| Formula | Symmetry | Case | Theory | Remark | me* [m_e] | experiment |
|---|---|---|---|---|---|---|
| InGaAl8P10 | Cm, monoclinic | at the lattice parameters of InGaAl8As10 | GGA-PBE | - | 0.14 | - |
| WMo3Se8 | Imm2, orthorhombic | - | rev-vdW-DF2 | doubtful | 0.53 | - |
| InScSi2O7 | C2, monoclinic | - | GGA-PBE | - | 0.53 | - |
| ScAlN2 | P4/mmm | - | GGA-PBEsol | - | 0.20 | - |
| BaMnO3 | R3m | +3% biaxial strain in the (0001) plane | optB88-vdW | doubtful | 3.49 | - |
| PbCdTe2 | R3m, rhombohedral | - | DFT-LDA | - | 0.31 | - |
| CdHg5Te6 | C2, monoclinic | +3% (001) biaxial strain, out-of-plane dimension fixed | DFT-LDA | doubtful: the gap is so narrow that the bands may be inverted | 0.40 | - |
| SrBaZr2O6 | P4/mmm, tetragonal | +4.5% shear, axes [001] and [100] | GGA-PBEsol | - | 0.48 | - |
| ZnTe (zinc telluride) | P6_3mc, hexagonal | +1.5% uniaxial strain parallel to [11-20] | GGA-PBE | - | 0.09 | unstrained ZnTe (cubic (Td), F-43m): electron mass 0.12 m_e (single crystal) |
| Ga2SeS | - | 2D form | GGA-PBE | - | 0.19 | - |
| Sc3InN4 | C2/m, monoclinic | - | DFT-LDA | - | 0.48 | - |
| Ca4PSbO | I4mm | +1.6% biaxial strain in the (001) plane | DFT-LDA | - | 0.26 | - |
| Sn2GeSiO8 | P2/m, monoclinic | +2.25% (001) biaxial strain, out-of-plane dimension fixed | r²SCAN+D3(BJ) | - | 0.21 | - |
| Ga3AlAs4 | I-42m | - | rev-vdW-DF2 | - | 0.04 | - |
| LuScSi2O7 | C2/c, monoclinic | - | GGA-PBEsol | - | 2.64 | - |
| AlB7N4P4 | Pmm2 | - | GFN1-xTB (tight binding) | - | 0.33 | - |
| alpha-Cs3Sb2Cl9 | P321 | at 4 GPa | GGA-PBEsol | - | 0.39 | - |
| BeHgZn2Te4 | C2, monoclinic | - | GGA-PBE | - | 0.08 | - |
| HfSnSi2O8 | Immm | - | GGA-PBEsol | - | 0.34 | - |
| LaBiAl2O6 | I-42m, tetragonal | -1.5% uniaxial strain parallel to [001] | LAK | - | 0.32 | - |
| InGaN2 | P6_3mc, hexagonal | - | rSCAN | - | 0.10 | - |
| HfTiZr2O8 | I-42m, tetragonal | uniaxial [001] strain of +1.5%, laterally clamped | r²SCAN | - | 2.98 | - |
| SnTi3N4Cl4 | Cmm2 | - | DFT-LDA | doubtful | 0.62 | - |
| AlN (aluminum nitride) | P6_3/mmc, hexagonal | P = 1.5 GPa | rev-vdW-DF2 | - | 0.27 | - |